formula, space group, theory, electron effective mass along the c axis [m₀], b-axis electron effective mass [m₀], effective electron mass in the a direction [m₀]
VOF, Ama2, r2SCAN+U, 3.3, 4.0, 7.5